crystal & symmetry & theory & result \\
\hline
Cl$_6$Sn$_2$Tl & C2/m, monoclinic & r2SCAN+rVV10 & 450 nm reflectance 10 %; 550 nm reflectance 31 %; 633 nm reflectance 36 %; 650 nm reflectance 36 % \\
IrLa$_4$S$_3$ & I4/mmm, tetragonal & r2SCAN+rVV10 & mean atomic volume 26.0 Å³/atom \\
AmCuOTe & P4/nmm, tetragonal & r2SCAN meta-GGA & size of the O NMR quadrupolar coupling C$_Q$ 0.585 MHz; highest pure quadrupole resonance frequency of oxygen 0.175 MHz; principal EFG component V$_{zz}$ at the Te site 0.45 ×10²¹ V/m²; (V$_{xx}$ − V$_{yy}$)/V$_{zz}$ at the Te site 0.00 \\
Ir$_4$MoRh & Cmmm, orthorhombic & r2SCAN meta-GGA & mean Bader effective charge Q$_B$ of Mo 1.21 e; mean Bader effective charge Q$_B$ of Rh -0.14 e; mean Bader effective charge Q$_B$ of Ir -0.27 e \\
C$_2$I$_3$N$_2$Rb & Pmmn, orthorhombic & r2SCAN+rVV10 & mean atomic volume 28.9 Å³/atom \\
Pt6Zn8Al & R-3 & r2SCAN meta-GGA & mean Bader effective charge Q$_B$ of Pt -1.12 e; mean Bader effective charge Q$_B$ of Zn 0.57 e; mean Bader effective charge Q$_B$ of Al 2.12 e \\
CsF$_{12}$Hg$_3$K$_4$ & Im-3, cubic & r2SCAN meta-GGA & N(E$_F$) including spin-orbit coupling 0.75 per eV per atom \\
Ag$_2$MnNiO$_4$ & P2/m, monoclinic & r2SCAN+U & elastic stiffness C46 -0.3 GPa \\